Formula, Symmetry, System, Functional, Remark, Result, measured
Ba2Bi2Te5, P-3m1, -, rVV10, -, density 6.107 g/cm³; mean distance to the nearest neighbour 3.295 Å; lattice constant a 4.992 Å; lattice constant c 16.76 Å; mean distance from the Ba site to its 3 nearest neighbours 3.324 Å, -
Ga3SbS4, I4/mmm, -3% biaxial strain in the (001) plane, r2SCAN, -, strain normal to the (001) plane 2.198 %, -
ScGaO3, R32, biaxially strained by +2.4% in the (0001) plane, PBE, -, lattice constant a 5.325 Å; lattice constant c 13.81 Å; density 4.779 g/cm³; mean distance to the nearest neighbour 2.039 Å; shortest distance from O to its first shell of neighbours 2.015 Å; longest distance from O to its first shell of neighbours 2.243 Å, -
rock-salt titanium nitride, -, biaxially strained by -0.75% in the (001) plane, GFN1-xTB (tight binding), -, lowest optical phonon at the zone centre (negative if imaginary) 269.0 cm⁻¹, -
MnFe2Ni2, P4/mmm, under uniaxial strain of -0.75% in the [001] direction, MEAM (force field), -, "energy relative to the unstrained cell 0.355 meV/atom; uniaxial stress, positive in tension -1.287 GPa", -
CuAgInSn, P3m1, "+3% biaxial strain in the (10-10) plane, other dimensions held", r2SCAN, -, density of states within about 0.2 eV of the Fermi level 0.376 states/eV per atom; mean Fermi velocity 9.561 10⁵ m/s, -
CuInP2Se6 (CIPSe), -, "ultrathin sheet, uniaxially strained by +1% along a shortest lattice vector", r2SCAN, -, electron affinity 4.3 eV, -
Ti3SnS8, P-4m2, at 10 GPa, PBE, -, lattice constant a 4.149 Å; lattice constant c 12.21 Å; density 4.099 g/cm³; mean distance to the nearest neighbour 2.392 Å; shortest distance from S to its first shell of neighbours 2.340 Å; longest distance from S to its first shell of neighbours 2.492 Å, -
Co21B6Sn2, Fm-3m, -, PBE, -, largest spin moment on one atom 1.750 μB, -
Ba2ZrTiO6, Pmm2, -, PBEsol, -, longest distance from O to its first shell of neighbours 2.120 Å, -
Li4BaN2, I41/amd, biaxially strained by +1% in the (110) plane, LAK, -, computed smallest direct gap 1.527 eV, -
PdPtTe2, P-3m1, -, PBEsol, -, formation energy -0.3 eV/atom, -
Ba4AuMnO6, Cmcm, -, PBE+U, -, magnetic moment 0.3 μB/atom, -
Hf2Zr2TiO10, R-3m, -, PBEsol, -, hole mass (harmonic mean over directions) 0.864 m_e, -
ZnS2O5, Pbcn, -, MACE-MPA-0 (machine-learned potential), doubtful: it relaxed to a cell whose proportions differ from the given one's by over 8%, volume 14 Å³/atom, -
TaW2Mo, P2/m, under uniaxial strain of -1% in the [010] direction, PBEsol, -, longest distance from Mo to its first shell of neighbours 2.766 Å; mean transverse strain 0.322 %, -
Hf3Nb3C4, P3m1, -, LDA, doubtful: it includes the strain energy of another functional's geometry, formation energy -0.6 eV/atom, -
Cd4Zn2Se3Te3, Cm, under uniaxial strain of -2.4% in the [010] direction, PBE, -, lattice constant a 16.49 Å; lattice constant b 4.308 Å; lattice constant c 10.67 Å; density 5.459 g/cm³; mean distance to the nearest neighbour 2.622 Å; shortest distance from Zn to its first shell of neighbours 2.474 Å, -
In3Al2As4Sb, Cm, -, PBEsol, doubtful: the gap is so narrow that the bands may be inverted, hole mass (harmonic mean over directions) 0.061 m_e, -
Ti4NbN5, R-3m, "under uniaxial strain of +3% in the [0001] direction, other dimensions fixed", PBE, -, density of states within about 0.2 eV of the Fermi level 0.410 states/eV per atom, -
A-type yttria, P-3m1, -, GLLB-SC, -, computed band gap 7.5 eV, Y2O3 (Ia-3): band gap = 5.6 eV (approximate value)
SnGeBi4Se8, -, "ultrathin sheet, ε_biax = +2% in plane", PBE, doubtful, work function 5.8 eV, -
WMoO6, P4/mmm, -, PBEsol, doubtful, density of states within about 0.2 eV of the Fermi level 0.086 states/eV per atom, -
HfNb2N3, P-3m1, -, PBEsol, -, volume 11 Å³/atom, -
Mg2ZnO3, P-3m1, under uniaxial strain of +2% in the [0001] direction, LDA, without LO-TO splitting, highest zone-center phonon 628 cm-1, -
Ge2OF2, C2/m, biaxially strained by -0.5% in the (001) plane, LDA, -, computed band gap 3.0 eV, -
Re6IrPd, P-6m2, -, r2SCAN, -, density of states within about 0.2 eV of the Fermi level 0.488 states/eV per atom, -
W6Mo, Fmmm, -2% biaxial strain in the (010) plane, GFN1-xTB (tight binding), -, volume 17 Å³/atom, -
Cu2FeSnSe4 (CFTSe), Fmm2, biaxially strained by -1.6% in the (100) plane, PBE, -, computed band gap 0.0 eV, "Cu2FeSnSe4 (stannite, I-42m): optical gap = 1.05 eV (approximate, film grown at 350 C, UV-visible spectrophotometry)"
Li2ZnV2O7, P-421m, -, PBE+U, -, largest spin moment on one atom 0.000 μB, -
NbRuB, P-62m, -, r2SCAN, -, density of states within about 0.2 eV of the Fermi level 0.623 states/eV per atom, -
InSe (indium monoselenide), Pnnm, initial symmetry P21/c, LDA, -, energy relative to the Pnnm structure -0.32 meV/atom, -